Computed values

amorphous In2O3, In atom (neighbours O at 2.12, 2.23, 2.24, 2.25, 2.45 and 2.52 Å; H at 1.91 Å; nearest metal In at 3.22 Å; 1.91 Å from the defect) at interstitial H (charge -1; as H on metal; nearest metals In at 1.9 Å, In at 2.0 Å, In at 2.8 Å, In at 3.3 Å and In at 3.6 Å) | HSE06 on r²SCAN geometries (remark: such values missed their lab check, which had only other elements; a learned potential made the glass; usually not the lowest form at this charge) | indium-115 quadrupolar coupling C_Q: 194 MHz | asymmetry ηQ of the quadrupole coupling tensor: 0.77